{"formula": "α-cristobalite SiO2(101) slab with 4.9 single Si–OH groups per square nanometer of surface", "case": "reaction Ga-O-H* + Ti(OMe)4 → Ga-O-Ti(OMe)3* + MeOH (next cycle's ligand exchange; following O-H* + GaMe3 → O-GaMe2* + CH4 and then O-GaMe2* + H2O → O-GaMe(OH)* + CH4 and then O-GaMe(OH)* + H2O → O-Ga(OH)2* + CH4; the grafted Ga is bonded to one O and one OH of the surface), 1.63 nm² cell", "xc": "r2SCAN+rVV10", "remark": "the reference surface relaxed to a lower form; the starting fragment isn't quite the equation's", "Ti–O interatomic distance for the new bond in the product structure [Å]": 1.95}
{"formula": "anatase TiO2(001) ALD starting surface with 4.7 terminal hydroxyls (OH) per nm²", "case": "reaction O-H* + TiCp2Me2 → O-Ti(C5H5)2Me* + CH4 (first ligand exchange), 1.28 nm² cell", "xc": "r2SCAN+rVV10", "interatomic distance of the newly created Ti-O bond in the reaction product [Å]": 1.98}